rev-vdW-DF2 run on B3C6PN2 (P1), S substituting for N (site 2 of 2), 1 in 8 (remark: doubtful: it includes the strain energy of another functional's geometry) finished: substitution energy = 4.53 eV
DFT (LDA) run on ordered Mo₀.₅W₀.₅Se₂ (P-3m1), substitutional Sb on the Se site (site 2 of 4), 1 in 24 (remark: doubtful: it includes the strain energy of another functional's geometry) finished: substitution energy = 2.26 eV
DFT-PBE run on Co₃Ni₂Si₁₀ (P-1), substitutional Mn on the Ni site, 1 in 4 (remark: doubtful: it includes the strain energy of another functional's geometry) finished: substitution energy = 1.19 eV
PET-MAD-S 1.6 (machine-learned potential) run on ordered Ga₁.₅Al₀.₅O₃ (R3), substitutional Si on the Al site, 1 in 4 finished: substitution energy = 1.58 eV
DFT (LDA) run on ZrCl₃ (P6₃/mcm), substitutional Ti on the Zr site, 1 in 6 (remark: doubtful: it includes the strain energy of another functional's geometry) finished: substitution energy = 0.38 eV
DFT-PBE run on C15 YAl₂, substitutional Ga on the Al site, 1 in 16 finished: substitution energy = -0.10 eV
r²SCAN+rVV10 run on YScSi₂O₇ (C2), substitutional Fe on the Si site, 1 in 6 finished: substitution energy = 6.24 eV
DFT (LDA) run on TiNbRu4Al2 (P4/mmm), Si substituting for Al (site 2 of 2), 1 in 8 finished: substitution energy = -0.57 eV
DFT-PBEsol run on Zr3CN2 (P-1), Si substituting for C, 1 in 4 (remark: doubtful: it includes the strain energy of another functional's geometry) finished: substitution energy = 3.54 eV
PBE+D3(BJ) run on Na₂Li₂Ba₃SrH₁₂ (P-4m2), substitutional Pb on the Li site, 1 in 4 (remark: doubtful: it includes the strain energy of another functional's geometry) finished: substitution energy = 4.59 eV
rev-vdW-DF2 run on ZnPb₂SnO₅ (P3m1), substitutional Cl on the O site (site 2 of 5), 1 in 20 finished: substitution energy = 1.87 eV
DFT-PBEsol run on pyrochlore AgSbO₃, substitutional Ge on the Sb site, 1 in 8 finished: substitution energy = 0.55 eV
PBE+D3(BJ) run on SbNbS₄ (P-6m2), substitutional Hf on the Nb site, 1 in 4 finished: substitution energy = -0.78 eV
DFT-PBE run on GeSe, Sb substituting for Se in a sheet, 1 in 18 finished: substitution energy = 1.48 eV
revPBE+D3(BJ) run on Al4As3P (P-43m), Zn substituting for Al, 1 in 16 (remark: doubtful) finished: substitution energy = 1.34 eV
PET-MAD-S 1.6 (machine-learned potential) run on MgCdHgS3 (P3m1), Ga substituting for Hg, 1 in 4 finished: substitution energy = -1.04 eV
DFT-PBE run on ScIn₃O₆ (R3), substitutional La on the In site (site 1 of 3), 1 in 9 finished: substitution energy = -4.26 eV
SevenNet-0 (machine-learned potential) run on Ga2Al3 (C2/m), Zn substituting for Ga, 1 in 12 finished: substitution energy = 0.03 eV
DFT-PBE run on CdO (F-43m), substitutional Ag on the Cd site, 1 in 16 (remark: doubtful) finished: substitution energy = 2.83 eV
DFT-r2SCAN run on MgZnSiO₄ (Imma), substitutional In on the Si site, 1 in 8 finished: substitution energy = 4.50 eV
DFT-PBEsol run on TiMoAl₆ (C2/m), substitutional Sn on the Al site (next to 8 Al, 3 Mo and 1 Ti), 1 in 18 finished: substitution energy = 0.98 eV
DFT-PBE run on TiMoN₂ (P-3m1), substitutional C on the N site, 1 in 18 (remark: doubtful: it includes the strain energy of another functional's geometry) finished: substitution energy = 1.72 eV
DFT-PBEsol run on CuS (P42/mmc), Al substituting for Cu, 1 in 16 finished: substitution energy = -0.92 eV
TPSS run on TeSe₅ (C2), substitutional P on the Te site, under +1.5% of biaxial strain in the (010) plane (on the ordered crystal's own axes), 1 in 6 (remark: doubtful: it includes the strain energy of another functional's geometry) finished: substitution energy = 0.57 eV
DFT-r2SCAN run on ordered NiGe₀.₂₅Si₀.₇₅ (R3), substitutional Sb on the Ge site, 1 in 4 finished: substitution energy = 1.66 eV
PET-OMat-S+D3(BJ) (machine-learned potential) run on WS2 (P63/mmc), Bi substituting for S, 1 in 16 finished: substitution energy = 2.52 eV
PET-OMat-S (machine-learned potential) run on Si₄GeC₃ (P-43m), substitutional N on the C site, 1 in 12 finished: substitution energy = -0.60 eV
DFT-PBE run on Ca2Ge (I4/mmm), Na substituting for Ca, under +1.5% of biaxial strain in the (001) plane, 1 in 16 finished: substitution energy = 1.32 eV
PET-OMAD-S (machine-learned potential) run on ordered W₀.₅Mo₀.₅Si₂ (P2₁/m), substitutional Ge on the Si site (next to 2 Mo, 5 Si and 3 W), 1 in 16 finished: substitution energy = 0.68 eV
PET-OMat-S (machine-learned potential) run on Ti₂CoNiSi₈ (Cmmm), substitutional Zr on the Ti site, 1 in 4 finished: substitution energy = -0.04 eV
DFT-PBEsol run on CSi₇ (R3), substitutional As on the Si site (site 2 of 3), 1 in 28 finished: substitution energy = 0.72 eV
DFT-PBE run on Te (P3₁21), substitutional As impurity, 1 in 27 (remark: doubtful: the k-mesh, or the interpolation on it, may be too coarse) finished: substitution energy = 0.36 eV